DFT results

r2SCAN+rVV10 run on C5H5NICl (P-1, No. 2) finished: I 5p PDOS per atom integrated over occupied states = 5.7, iodine 5p band centre (filled states only, valence band top at zero) = -0.43 eV, Cl 3p PDOS per atom integrated over occupied states = 5.0, chlorine 3p band centre (filled states only, valence band top at zero) = -4.07 eV